{"formula": "LaRu", "sg": "P63/mmc, hexagonal", "xc": "r2SCAN", "average v_F [10⁵ m/s]": 6.292, "unscreened plasma energy averaged over polarisation directions [eV]": 5.047, "ω_p (basal plane) [eV]": 3.154, "intraband plasma frequency ω_p (E ∥ c) [eV]": 7.517, "ρ × λ (directional average) [10⁻¹⁶ Ω m²]": 15.53, "basal-plane ρλ [10⁻¹⁶ Ω m²]": 30.59}
{"formula": "TiCrNiAl", "sg": "F-43m", "case": "+1.2% uniaxial strain along [001]", "xc": "r2SCAN", "largest on-site spin moment [μB]": 3.589, "elastic strain energy [meV per atom]": 0.549, "longitudinal stress in uniaxial tension (+) or compression (−) [GPa]": 1.037}
{"formula": "V10CoNi", "sg": "C2/m", "xc": "PBEsol", "bulk elastic modulus [GPa]": 212}
{"formula": "Ba2Pd6Sn3Sr", "sg": "C2/m, monoclinic", "xc": "MS1", "computed bandgap energy [eV]": 0.0}
{"formula": "wurtzite aluminum arsenide", "sg": "P63mc, hexagonal", "case": "uniaxial strain ε = -1.2% along [0001]", "xc": "PBEsol", "elastic strain energy [meV per atom]": 1.394, "longitudinal stress in uniaxial tension (+) or compression (−) [GPa]": -1.601}
{"formula": "InN4Sc2Y", "sg": "P4mm, tetragonal", "case": "(001)-plane biaxial strain: +2.25%", "xc": "GW (G₀W₀@r2SCAN)", "computed bandgap energy [eV]": 1.4}
{"formula": "Ag2Pd2Sc", "sg": "C2/m, monoclinic", "xc": "PBEsol", "resistivity ρ at 300 K [micro-ohm cm]": 11}
{"formula": "Mg2LaHgP3", "sg": "P63/mmc", "case": "+2.4% uniaxial strain along [11-20]", "xc": "optPBE-vdW", "volume [Å3/atom]": 25}